First-principles data

PbHfO3 [P4mm] by PBE (remark: doubtful: it includes the strain energy of another functional's geometry) => relative energy vs. the Pm-3m polymorph -27.51 meV per atom
rhombohedral BaTiO3 [R3m] by r2SCAN => relative energy vs. the Pm-3m polymorph -8.88 meV per atom